First-principles data

Q: What does r2SCAN meta-GGA give for a dilute Lu dopant in CsCl-type TiFe?
A: The heat of solution of Lu on Ti's site is 1.37 eV, the heat of solution of Lu on Ti's site at saturation is 1.37 eV, the change of volume by one atom of Lu on Ti's site is 7.5 Å³ and the binding energy of Lu on Ti's site with a vacancy is 0.25 eV.